Calculated properties

* organosilicate glass (SiCOH) with one methyl group to three Si (modelled as Si30C10O55H30), one Ne atom, at one cell's bottleneck, centred 2.1 Å from the nearest atom of the undisturbed glass, closest contact Ne to H 2.25 Å: PBE0-D3(BJ) on r2SCAN+rVV10 geometries (remark: not checked against measurements; the glass is a bond-switching model) overall permeation barrier along the optimal minimum-energy path (MEP) through the glass, referenced to the isolated gas species 0.23 eV, overall diffusion barrier along the optimal minimum-energy path (MEP) through the glass, referenced to the lowest-energy site 0.31 eV
* amorphous HfO₂ surface with an OH density of 6.7 nm⁻², reaction O-H* + HfCl4 → O-HfCl3* + HCl at a full inhibitor layer of bis(dimethylamino)dimethylsilane (bound by SiMe2(NMe2)2 + H* → SiC4H12N* + C2H7N; 1.7 per nm²), cell footprint 1.19 nm², gas pressure set to 10 Pa: transition-state theory on rev-vdW-DF2//r2SCAN+rVV10 (remark: not checked against measurements; one patch of a glass that a learned potential made; other bonds change too; with estimated vibrations) log10(r_net / s⁻¹) per site at 150 °C, competing reactions neglected -4.0, log10(r_net / s⁻¹) per site at 250 °C, competing reactions neglected -0.7, log10(r_net / s⁻¹) per site at 350 °C, competing reactions neglected 1.3
* Si(111) with one H bonded to every outermost Si atom, etch step (*Si)GeBr3 + Br(g) → *Si• + GeBr4(g) (Br• breaking the last Ge-Si back bond, from the Ge side), 1.15 nm² surface cell: HSE06-D3(BJ)//r2SCAN+rVV10 (remark: not checked against measurements) energy to desorb the gaseous product 0.62 eV
* shorted MIM capacitor with a wurtzite AlN(0001) dielectric and Al(111) electrodes, monodomain ferroelectric 6 cation layers thick, fcc Al strained to be commensurate with it, sharp interfaces, layers indexed from the interface where P points into the film: r2SCAN+rVV10 (remark: not checked against measurements; an electrode reconstructed) out-of-plane polar cation–anion displacement δ_z in cation plane 1 0.58 Å, out-of-plane polar cation–anion displacement δ_z in cation plane 2 0.59 Å, out-of-plane polar cation–anion displacement δ_z in cation plane 3 0.59 Å, out-of-plane polar cation–anion displacement δ_z in cation plane 4 0.59 Å, out-of-plane polar cation–anion displacement δ_z in cation plane 5 0.59 Å, out-of-plane polar cation–anion displacement δ_z in cation plane 6 0.62 Å